Simulation summary

Q: What does DD-r2SCAN give for a carbon dopant on an oxygen site in HfO2 (Pca21, No. 29) (3-coordinate O site, mean O–Hf bond length 2.10 Å, spin-only moments 0 μB (charge 0) and 1 μB (charge -1), charge -1 in a higher-lying local minimum) (remark: a lower electronic state was found; such values missed their lab check)?
A: The ΔE_rel at q = 0, initial geometry q = -1 is 1.27 eV and the ΔE_rel at q = -1, initial geometry q = 0 is 3.40 eV.

Q: What does PBEsol on r2SCAN geometries give for iron diffusing by the vacancy mechanism in NV2 (P-31m, No. 162) (substitutional on the V site, paired with a V vacancy, chemical potentials limited by the elemental phases or spontaneous vacancy formation, competing compounds neglected) (remark: the same calculation in r2SCAN missed its lab check; diffusion in real samples may be far faster)?
A: The Q with thermal equilibrium vacancies (V-rich limit) is 5.12 eV and the Q with thermal equilibrium vacancies (N-rich limit) is 3.44 eV.

Task: estimate the ωB97M-V/SMD//B3LYP-D4 result for the transition state for aqueous cleavage of the W-O bond in the WO2(OH)-OWO2OH cluster model of WO3 by OH⁻ (3 further explicit waters, etchant at 1 mol/L, hydrolysis; at this point: W-O breaks) (remark: the vibrations don't confirm a saddle).
Answer: W-O Wiberg bond order (bond to the leaving group) 0.09 and leaving O atom charge (IAO) -0.74 e

Q: What does PBEsol ΔSCF on HSE06 geometries give for an O atom (bonded to 2 Si at 1.63 Å with an angle of 129°; 2.8 Å from the defect's centre; 2.1 Å into the amorphous SiO2 from the interface) at an O dangling bond (backed by one Si) with added OH (charge 0; 3.0 Å into the amorphous SiO2 from the interface) in a stack of SiO2 layer on the (001) surface of silicon (remark: atoms' shifts narrowly missed their lab check; one small model of the interface)?
A: The O 1s core-level shift (CLS) referenced to the same atom in the defect-free cell is -0.22 eV, the O 1s binding-energy shift excluding final-state screening, vs. the same atom with no defect is -0.26 eV and the O 1s chemical shift due to final-state effects, relative to the same atom in the defect-free system is 0.04 eV.

Q: What does PBE0-D3(BJ)//ωB97X-D3(BJ) give for the silylation channel of the gas-phase W(CH3)6 + Si2H6 reaction leading to W(SiH3)(CH3)5 + SiH3CH3 (remark: not checked against measurements; part of the path wasn't followed, so the barrier may be higher)?
A: The ΔH‡ (298 K, singlet, vs. separated reactants) is 117.1 kJ/mol.

Q: What does r²SCAN give for a vanadium dopant on an aluminum site in Al3Ti (I4/mmm, No. 139) (most stable of the symmetry-inequivalent sites)?
A: The net Bader charge of vanadium is 0.06 e, the μ(V) is 0 μ_B, the trace of the relaxation volume tensor is -1.8 Å³, the shortest vanadium-titanium distance is 2.72 Å and the shortest vanadium-aluminum distance is 2.84 Å.

Task: estimate the ωB97M-V//ωB97X-D3(BJ) result for the gas-phase dissociation Co(SiH3)(CO)⁺ (rearranged) → Co(SiH3) + CO⁺ (remark: not checked against measurements; spin-contaminated).
Answer: 0 K dissociation energy 7.83 eV

Task: estimate the GGA-PBEsol result for the band of the umbrella of SiH3 bonded to Si (one mode per cell) at the reacting site after the step Si2H6(g) → Si2H5* + H* (at neighbouring atoms of two dimers in one row (bare Ge and bare Ge)) on bare germanium (001) surface with a 2×1 reconstruction (2.6 nm² per periodic cell) (remark: not checked against measurements; the product may have lower forms).
Answer: infrared intensity per cell for polarization perpendicular to the surface 1.2 km/mol

Task: estimate the GGA-PBEsol result for zinc blende GaN with Zn on 12.5% of the cation sites and Sn on 12.5% of the cation sites (stress-free, one quasi-random Ga36Zn6Sn6N48 cell) (remark: not checked against measurements).
Answer: energy difference from the wurtzite phase, E − E_wurtzite -13.3 meV per formula unit

Q: What does ωB97M-V//ωB97X-D3(BJ) give for the gas-phase dissociation MnCp(C2H4)(CO)2 → MnCp(C2H4)(CO) + CO (remark: not checked against measurements; the double hybrid and the other functionals disagree; a ground state's spin is unsure)?
A: The 0 K bond dissociation energy is 1.30 eV.

Q: What does transition-state theory with Eckart tunneling on ωB97M-V//ωB97X-D3(BJ) give for the gas-phase protolysis SiH2IN(CH3)2 + HI → SiHI2N(CH3)2 + H2 (remark: this method missed its lab check on rates)?
A: The common logarithm of the limiting high-pressure reaction probability per collision at 100 °C is -22.6, the common logarithm of the limiting high-pressure reaction probability per collision at 200 °C is -18.6, the common logarithm of the limiting high-pressure reaction probability per collision at 300 °C is -15.9 and the common logarithm of the limiting high-pressure reaction probability per collision at 400 °C is -14.0.

Q: What does BEEF-vdW on rev-vdW-DF2 geometries give for an ordered monolayer of the alkene C20H40 (C-H* + R-CH=CH2 → C-CH2CH2R*, R = octadecyl) on H-terminated (111) face of diamond, one H on every top C atom (4.56 molecules per square nanometre, with 1 in the computational cell) (remark: this kind of calculation missed its lab check; such changes were mostly too negative)?
A: The WF shift vs. uncoated substrate (flat-band vacuum-level step) is -0.42 eV.